According to PET-MAD-S 1.6 (machine-learned potential), Ge$_4$S$_4$SeTe$_3$ (R3m) has a lowest q = 0 optical phonon frequency ν$_{opt}$ (minus sign if imaginary) of 49.16 cm^-1.

According to GFN1-xTB (tight binding), Ti$_2$SSe$_3$ (P3m1) (remark: doubtful: it relaxed to a cell whose proportions differ from the given one's by over 8%) has a lowest q = 0 optical phonon frequency ν$_{opt}$ (minus sign if imaginary) of -35.33 cm^-1.